AlAg₃ (P6̄m2), (112̄0)-oriented surface, 5.8 Å film / PBEsol (remark: doubtful) / density of states within about 0.2 eV of the Fermi energy 0.330 states/eV per atom
L12 MnPt3 (Pm-3m), (311) surface, 5.8 Å film / r²SCAN / density of states within about 0.2 eV of the Fermi energy 0.759 states/eV per atom / near-E_F spin polarization -2.07 % / largest local spin magnetic moment μ_spin 4.219 μ_B
La3Zn2 (I4/mmm), (001) surface, 9.5 Å film / PBEsol / density of states within about 0.2 eV of the Fermi energy 0.994 states/eV per atom
NiY₂As₂ (P6₃/mmc) / LDA / density of states within about 0.2 eV of the Fermi energy 0.280 states/eV per atom
TaCs₂Br₆ (Fm3̄m), (1 1 0)-oriented surface, 11.3 Å film / PBEsol / density of states within about 0.2 eV of the Fermi energy 1.151 states/eV per atom
AuRhLa₃, film with its surfaces parallel to the (110) planes, about 12 Å thick (on the ordered crystal's own axes), with Lu for the outermost La / HSE12 / density of states within about 0.2 eV of the Fermi energy 0.739 states/eV per atom
SnGa₂ZnSr (Imm2) / PBEsol / density of states within about 0.2 eV of the Fermi energy 0.202 states/eV per atom / Voigt–Reuss–Hill shear modulus 22.07 GPa / Hill-averaged Young's modulus 58.22 GPa / Poisson's ratio ν_H in the Hill approximation 0.319 / polycrystalline longitudinal elastic wave velocity v_l 3.672 km/s / polycrystalline transverse sound velocity 1.894 km/s
NbZr₅C₆ (C2/m), (0 1 0)-oriented surface, 9.8 Å film / r²SCAN+SOC / density of states within about 0.2 eV of the Fermi energy 0.307 states/eV per atom